r²SCAN predicts that PtGe3Se3Te (space group P4/mmm) (+1% uniaxial strain along [110]) has an E_strain of 0.470 meV/atom and a uniaxial normal stress (compression negative) of 0.766 GPa.

PBE gives a 2D form of gallium(II) selenide (+0.8% biaxial strain in its plane) an E_strain of 0.843 meV/atom and a mean in-plane 2D stress (positive = tensile) of 0.656 N/m.

GFN1-xTB (tight binding) gives Pb4SnSe5 (space group I4/mmm) (+1.5% shear strain between [100] and [001]) an E_strain of 0.281 meV/atom and a shear stress of 0.226 GPa.

PBEsol predicts that Ge2Sb2Se2Te3 (space group Cm) (+1% uniaxial strain along [100]) has an E_strain of 0.439 meV/atom and a uniaxial normal stress (compression negative) of 0.525 GPa.

PET-OMAD-S (machine-learned potential) predicts that chalcopyrite TlCuSe2 (-0.75% biaxial strain in the (110) plane) has an E_strain of 0.770 meV/atom and an average in-plane stress (tensile positive) of -0.665 GPa.

PET-MAD-S 1.6+D3(BJ) (machine-learned potential) predicts that Sn3ZrS4Se4 (space group P3m1) (+2.4% biaxial strain in the (0001) plane, other dimensions held) has an E_strain of 12.97 meV/atom and an average in-plane stress (tensile positive) of 3.389 GPa.

PBE gives cubic K2SiF6 (space group Fm-3m) (+3% biaxial strain in the (001) plane) an E_strain of 2.777 meV/atom and an average in-plane stress (tensile positive) of 0.895 GPa.

PBE+D3(BJ) gives ordered W0.75Mo0.25S0.75Se1.25 (space group P3m1) (-2.4% biaxial strain in the (0001) plane) an E_strain of 18.62 meV/atom and an average in-plane stress (tensile positive) of -6.725 GPa.

PET-OMAD-S (machine-learned potential) gives ordered Ni2Ge0.25Si0.75 (space group Pm) (-1.2% uniaxial strain along [001]) an E_strain of 1.160 meV/atom and a uniaxial normal stress (compression negative) of -2.860 GPa.

Stillinger-Weber (force field) gives a 2D form of WSTe (+1% biaxial strain in its plane) an E_strain of 2.293 meV/atom and a mean in-plane 2D stress (positive = tensile) of 1.111 N/m.

r²SCAN gives Sc3Ga5BAl3N12 (space group P31m) (-2% biaxial strain in the (10-10) plane) an E_strain of 10.12 meV/atom and an average in-plane stress (tensile positive) of -7.113 GPa.

PBE gives ordered Hg0.5Zn0.5S0.5Te0.5 (space group R3m) (+1.5% uniaxial strain along [11-20]) an E_strain of 0.505 meV/atom and a uniaxial normal stress (compression negative) of 0.480 GPa.